Simulation summary

compound & space group & functional & remark & hole mass (harmonic mean over directions) [m_e] \\
\hline
HfMg2O8SnZn2 & No. 12 & HSE12 & doubtful & 1.203 \\
La4O4STe & No. 65 & MVS & - & 0.724 \\